First-principles data

1. α-cristobalite SiO2(101) with 4.9 single silanols per nm², band of the Si-O stretch of O bonded to Hf and Si (mixed with the Hf-O stretch of O bonded to Hf and Si; one mode per cell) at the reacting site before the step Hf-O-H* + Zr(NMe2)4 → Hf-O-Zr(NMe2)3* + HNMe2 (earlier: HfCl4 binds at O-H and loses Cl as HCl, then H2O replaces the grafted group's Cl with OH, releasing HCl (three times)), 1.6 nm² cell: rev-vdW-DF2 (remark: not checked against measurements) IR intensity per cell with the field normal to the surface 350 km/mol
2. β-Si3N4(0001) with 6.0 NH2 and 6.0 NH per nm², band of the Si-N stretch of NH2 bonded to Si (2 modes per cell) at the reacting site before the step N-H* + SiH3(NiPr2) → N-SiH3* + HNiPr2, 1.5 nm² cell: DFT-PBEsol (remark: not checked against measurements) IR intensity per cell with the field normal to the surface 34 km/mol
3. clean Ru(0001) surface, band of the up-and-down vibration of H bonded to three Ru (mixed with the in-plane vibration of H bonded to three Ru; 3 modes per cell) at the reacting site before the step SiH2* → SiH* + H* (earlier: SiH4 dissociates at its bond to H, then the fragment gives H to the face), cell covering 1.0 square nanometres: DFT-PBEsol (remark: not checked against measurements; one H had left the Si atom beforehand, which the equation doesn't show) IR intensity per cell with the field normal to the surface 0.0 km/mol
4. otherwise H-passivated (110) surface of Si, band of the antisymmetric deformation of CH3 bonded to Si (2 modes per cell) at the reacting site after the step SiH3CH3(g) → SiH3* + CH3* (at two bonded surface atoms (bare Si and bare Si)), cell covering 1.3 square nanometres: r²SCAN+rVV10 (remark: not checked against measurements; the product may have lower forms) IR intensity per cell with the field normal to the surface 1.1 km/mol